DFT results

isolated system of one neutral chlorine atom and one neutral lead atom, vs. E_cm, classical scattering on the repulsive part of V(r), lowest state found by scalar-relativistic PBE0 (remark: not checked against measurements) => momentum-transfer cross section (at 100 eV) 4.67 Å², momentum-transfer cross section (at 300 eV) 2.85 Å², momentum-transfer cross section (at 1000 eV) 1.53 Å², momentum-transfer cross section (at 3000 eV) 0.778 Å²
isolated system of one neutral germanium atom and one neutral tantalum atom, vs. E_cm, classical scattering on the repulsive part of V(r), lowest state found by scalar-relativistic r2SCAN (remark: not checked against measurements) => momentum-transfer cross section (at 100 eV) 4.54 Å², momentum-transfer cross section (at 300 eV) 2.92 Å², momentum-transfer cross section (at 1000 eV) 1.66 Å², momentum-transfer cross section (at 3000 eV) 0.933 Å²
isolated system of one neutral mercury atom and one neutral bismuth atom, vs. E_cm, classical scattering on the repulsive part of V(r), lowest state found by scalar-relativistic Hartree-Fock (remark: not checked against measurements) => momentum-transfer cross section (at 100 eV) 6.40 Å², momentum-transfer cross section (at 300 eV) 4.28 Å², momentum-transfer cross section (at 1000 eV) 2.53 Å², momentum-transfer cross section (at 3000 eV) 1.45 Å²
isolated system of one neutral silicon atom and one neutral gold atom, vs. E_cm, classical scattering on the repulsive part of V(r), lowest state found by scalar-relativistic r2SCAN (remark: not checked against measurements) => momentum-transfer cross section (at 100 eV) 3.99 Å², momentum-transfer cross section (at 300 eV) 2.52 Å², momentum-transfer cross section (at 1000 eV) 1.33 Å², momentum-transfer cross section (at 3000 eV) 0.671 Å²
isolated system of one neutral molybdenum atom and one neutral hafnium atom, vs. E_cm, classical scattering on the repulsive part of V(r), lowest state found by scalar-relativistic r2SCAN (remark: not checked against measurements) => momentum-transfer cross section (at 100 eV) 4.63 Å², momentum-transfer cross section (at 300 eV) 3.14 Å², momentum-transfer cross section (at 1000 eV) 1.86 Å², momentum-transfer cross section (at 3000 eV) 1.05 Å²
isolated system of one neutral neon atom and one neutral nickel atom, vs. E_cm, classical scattering on the repulsive part of V(r), lowest state found by scalar-relativistic PBE0 (remark: not checked against measurements) => momentum-transfer cross section (at 100 eV) 2.50 Å², momentum-transfer cross section (at 300 eV) 1.42 Å², momentum-transfer cross section (at 1000 eV) 0.678 Å², momentum-transfer cross section (at 3000 eV) 0.315 Å²
isolated system of one neutral nitrogen atom and one neutral bromine atom, vs. E_cm, classical scattering on the repulsive part of V(r), lowest state found by scalar-relativistic MP2 (remark: not checked against measurements) => momentum-transfer cross section (at 100 eV) 2.52 Å², momentum-transfer cross section (at 300 eV) 1.47 Å²
isolated neutral Cs–Cs diatomic system, vs. E_cm, classical scattering on the repulsive part of V(r), lowest state found by scalar-relativistic ωB97M-V (remark: not checked against measurements) => momentum-transfer cross section (at 100 eV) 7.25 Å², momentum-transfer cross section (at 300 eV) 4.24 Å², momentum-transfer cross section (at 1000 eV) 2.23 Å², momentum-transfer cross section (at 3000 eV) 1.16 Å²
isolated system of one neutral phosphorus atom and one neutral niobium atom, vs. E_cm, classical scattering on the repulsive part of V(r), lowest state found by scalar-relativistic MP2 (remark: not checked against measurements; less sure, as one determinant describes the pair poorly) => momentum-transfer cross section (at 100 eV) 3.83 Å², momentum-transfer cross section (at 300 eV) 2.32 Å², momentum-transfer cross section (at 1000 eV) 1.13 Å², momentum-transfer cross section (at 3000 eV) 0.541 Å²
an isolated pair of neutral N and Lu atoms, lowest electronic state found, classical scattering by the repulsive part of the potential, by centre-of-mass energy by scalar-relativistic PBE0 (remark: not checked against measurements) => momentum-transfer cross section (at 100 eV) 2.59 Å², momentum-transfer cross section (at 300 eV) 1.62 Å², momentum-transfer cross section (at 1000 eV) 0.834 Å², momentum-transfer cross section (at 3000 eV) 0.399 Å²
an isolated pair of neutral Ru and I atoms, lowest electronic state found, classical scattering by the repulsive part of the potential, by centre-of-mass energy by scalar-relativistic CCSD(T) (remark: not checked against measurements) => momentum-transfer cross section (at 100 eV) 5.45 Å², momentum-transfer cross section (at 300 eV) 3.54 Å², momentum-transfer cross section (at 1000 eV) 1.97 Å², momentum-transfer cross section (at 3000 eV) 1.07 Å²
isolated system of one neutral germanium atom and one neutral tungsten atom, vs. E_cm, classical scattering on the repulsive part of V(r), lowest state found by scalar-relativistic PBE0 (remark: not checked against measurements) => momentum-transfer cross section (at 100 eV) 4.60 Å², momentum-transfer cross section (at 300 eV) 2.94 Å², momentum-transfer cross section (at 1000 eV) 1.66 Å², momentum-transfer cross section (at 3000 eV) 0.938 Å²
an isolated pair of neutral Mn and Kr atoms, lowest electronic state found, classical scattering by the repulsive part of the potential, by centre-of-mass energy by scalar-relativistic r2SCAN (remark: not checked against measurements) => momentum-transfer cross section (at 100 eV) 3.95 Å², momentum-transfer cross section (at 300 eV) 2.41 Å², momentum-transfer cross section (at 1000 eV) 1.28 Å², momentum-transfer cross section (at 3000 eV) 0.637 Å²
isolated system of one neutral boron atom and one neutral platinum atom, vs. E_cm, classical scattering on the repulsive part of V(r), lowest state found by scalar-relativistic r2SCAN (remark: not checked against measurements) => momentum-transfer cross section (at 100 eV) 2.51 Å², momentum-transfer cross section (at 300 eV) 1.53 Å², momentum-transfer cross section (at 1000 eV) 0.742 Å², momentum-transfer cross section (at 3000 eV) 0.339 Å²
an isolated pair of neutral Zr and Cd atoms, lowest electronic state found, classical scattering by the repulsive part of the potential, by centre-of-mass energy by scalar-relativistic PBE0 (remark: not checked against measurements) => momentum-transfer cross section (at 100 eV) 5.05 Å², momentum-transfer cross section (at 300 eV) 3.17 Å², momentum-transfer cross section (at 1000 eV) 1.81 Å², momentum-transfer cross section (at 3000 eV) 0.968 Å²
an isolated pair of neutral He and Cs atoms, lowest electronic state found, classical scattering by the repulsive part of the potential, by centre-of-mass energy by scalar-relativistic MP2 (remark: not checked against measurements) => momentum-transfer cross section (at 100 eV) 2.07 Å², momentum-transfer cross section (at 300 eV) 1.01 Å², momentum-transfer cross section (at 1000 eV) 0.393 Å², momentum-transfer cross section (at 3000 eV) 0.146 Å²